Simulation summary

crystal	space group	functional	bulk modulus B [GPa]
Ti2CoNiIr2Al2	P-4m2	r²SCAN	210